Simulation summary

RuAl<sub>4</sub>(102) surface (space group P-42<sub>1</sub>c, No. 114)
functional: DFT (r2SCAN)
E<sub>vac</sub> − E<sub>F</sub>: 4.34 eV

Ho<sub>5</sub>Tl<sub>2</sub>Ga(411) surface (space group I4/mcm, No. 140)
functional: DFT (r2SCAN)
E<sub>vac</sub> − E<sub>F</sub>: 3.47 eV

VMo<sub>2</sub>O<sub>6</sub>(211) surface (space group P4<sub>2</sub>/mnm, No. 136)
functional: r²SCAN+U+rVV10
E<sub>vac</sub> − E<sub>F</sub>: 5.22 eV

La<sub>5</sub>In<sub>2</sub>(51-1) surface (space group C2/c, No. 15)
functional: DFT (r2SCAN)
E<sub>vac</sub> − E<sub>F</sub>: 3.11 eV